First-principles data

Ba₂Sr₂As₂O (I4/mmm) was studied in r2SCAN, where its formation energy equals -1.89 eV/atom.
Within HSE06, Ca4La4IrRu (I4/mmm) is found to have a transverse speed of sound in a polycrystal of 2.041 km/s and an elastic Debye temperature of 203.5 K.
Within MN12-SX, BaBiSbO₆ (P312) (cell parameters taken from BaBiAsO₆) is found to have a calculated band gap of 3.97 eV.
NaAuSe₂ (C2/m) was studied in PBEsol, where its density of states within about 0.2 eV of the Fermi level equals 0.130 states/eV per atom, its shear modulus (Hill average) equals 12.68 GPa, its Young's modulus (Hill average) equals 33.81 GPa, its Poisson's ratio (Hill average) equals 0.333, its longitudinal speed of sound in a polycrystal equals 2.889 km/s and its transverse speed of sound in a polycrystal equals 1.444 km/s.
Within HSE06, TaVCrRu (P4mm) is found to have an elastic constant C13 of 145.3 GPa, an elastic constant C33 of 523.8 GPa, an elastic constant C44 of 95.76 GPa, a Poisson's ratio (Hill average) of 0.293, a longitudinal speed of sound in a polycrystal of 6.144 km/s and a transverse speed of sound in a polycrystal of 3.325 km/s.
Within evGW0@r²SCAN, Y₂Sc₂AlN₅ (R3m) is found to have a calculated band gap of 0.85 eV.
MgCdZn (Imma) was studied in MACE-MPA-0 (machine-learned potential), where its formation energy equals -0.03 eV/atom.
Ca₃Ni₂O₅ (Immm) was studied in HSE06, where its net magnetic moment equals 0.00 μB/atom.
Within SevenNet-0 (machine-learned potential), InAl₄BAs₆ (P3m1) is found to have a formation energy of -0.24 eV/atom.
ScPdSn (F4̄3m) was studied in PBEsol, where its volume equals 21.1 Å³/atom.
LiHfPtIn (F4̄3m) was studied in r2SCAN, where its hole mass (harmonic mean over directions) equals 0.543 m_e.
Within r2SCAN, zinc-blende SnC is found to have a density of 6.736 g/cm³, a mean distance to the nearest neighbour of 2.187 Å, a mean distance from C to its 4 nearest neighbours of 2.187 Å and a mean distance from Sn to its 4 nearest neighbours of 2.187 Å.
Within LDA, CoAlSi (F4̄3m) (remark: without LO-TO splitting) is found to have a highest zone-center phonon frequency of 340 cm-1.
Within MS-PBEl, TaNb₃Cr₈ (P4̄m2) is found to have a volume of 13.6 Å³/atom.
Within r2SCAN, Lu₃AsS₂ (P3̄m1) is found to have a formation energy of -1.99 eV/atom.
B₂PN (P4̄m2) was studied in MACE-MPA-0 (machine-learned potential) (remark: doubtful: it relaxed to a cell whose proportions differ from the given one's by over 8%), where its volume equals 8.8 Å³/atom.